Computed values

Calculations on thermal ALD of TiSi2 on Si-terminated C49-TiSi2(021) (axes a < c < b) from Ti(N(CH3)2)2Cl2, then SiHCl3, then H2 (doses: 10 Pa for 2 s then 100 Pa for 10 s then 100 Pa for 10 s, with 5 s purges) with a mean-field microkinetic model on r²SCAN+rVV10//rev-vdW-DF2 (worse than guessing on published processes) (remark: this model missed its lab check; growth from the precursor alone may be false; the model has no sink for the precursor's carbon, so any that stays limits growth; some by-products' volatility is assumed; self-limited growth, with solid Si3N4 favoured; the precursor alone deposits more if its residues can form a compound) yield a net Si growth per cycle (400 °C) of 0.95 atoms/nm² and a net Ti growth per cycle (400 °C) of 0.47 atoms/nm².
Calculations on an As vacancy with added F near the interface of Al$_{2}$O$_{3}$ on cation-terminated In$_{0.5}$Ga$_{0.5}$As(001) (2.0 Å inside In$_{0.5}$Ga$_{0.5}$As from interface 1, the cation-terminated top In$_{0.5}$Ga$_{0.5}$As (001) surface capped by Al$_{2}$O$_{3}$) with HSE (remark: one site in one model; its depth differs with its charge; this method missed its lab check) yield an isotropic In-115 hyperfine coupling of the atom with the most spin (charge state +1) of 9654.5 MHz.
Calculations on a substitutional carbon impurity at the oxygen site in Aurivillius-phase SBT [Cmc2$_{1}$] (Wyckoff site 8b, CN = 1 (Ta), d$_{avg}$ = 1.89 Å, elemental reservoirs) with r²SCAN with HSE06 band edges (remark: an unsure finite-size correction; a lower state may be missing; not checked against measurements) yield a formation energy with Fermi level in mid gap of -0.34 eV and a most stable charge with Fermi level in mid gap of 6 e.
With r²SCAN ΔSCF on r²SCAN+rVV10 geometries, we obtain for a surface O atom (bonded to 2 La, and to C of the adsorbate; 0.9 Å above the adsorbate-free surface's top heavy atom) beside intact adsorbed HCOOH on clean h-La$_{2}$O$_{3}$(0001) surface (adsorbate coverage of 0.83 per nm²) (remark: its lab check passed, but had no case like this; at best metastable, as a reacted form is lower; a bond of the surface opens; a little less sure, as it converged slowly) a core-level O 1s binding energy (from the vacuum level of the adsorbate-free surface, calibrated to one measured line) of 535.17 eV.
Calculations on Si transport along the Σ11 (113)/[1$\bar{1}$0] symmetric tilt grain boundary in face-centred cubic Ir with GGA-PBEsol (remark: the same calculation in r2SCAN missed its lab check) yield an energy of the substitutional Si above the most stable state of Si there of 0.00 eV and an energy of the pair of substitutional Si and a vacancy on Ir sites above the most stable state of Si there of 1.41 eV.
With HSE, we obtain for Fe on Si's site in 3C-SiC [F-43m] (net spin 3 μB at charge +1 and 4 μB at charge 0) (remark: from an extrapolated curve; such barriers missed their lab check, and real ones can be far lower) a classical capture barrier from the configuration-coordinate curves (electron capture at charge +1) of 1.51 eV and a classical capture barrier from the configuration-coordinate curves (hole capture at charge 0) of 0.08 eV.
With r²SCAN molecular dynamics, we obtain for the recoil ejection of Br from the surface of germanium (100) (clean p(2×2) asymmetric-dimer starting surface, HBr uptake 3.1 nm⁻²) (1.28 nm² slab at 0 K, outermost Br with 1 bond to substrate Ge, launched at 3.901 eV along the outward normal, single run) a greatest force pulling the Br back of 2.01 eV/Å, a rise of the Br at the greatest force of 0.60 Å, an angle of its flight from the normal (as the Br comes clear) of 22 degrees, a kinetic energy of its lateral motion (as the Br comes clear) of 0.07 eV, a kinetic energy of the slab (as the Br comes clear) of 0.17 eV and a largest displacement in the slab (as the Br comes clear) of 0.48 Å.
Calculations on a titanium–lithium defect pair (Ti$_{\mathrm{Hf}}$–Li$_{\mathrm{i}}$) in m-hafnium dioxide (charge -1, spin 1, about C1 symmetry, nucleus: Li with 5 O at 1.88 to 2.14 Å, 1 Ti at 2.31 Å and 1 Hf at 2.67 Å, part of the defect, 2.31 Å from the atom with the most spin) with HSE yield a net p spin on the atom (in its PAW sphere) of 0.005 electrons.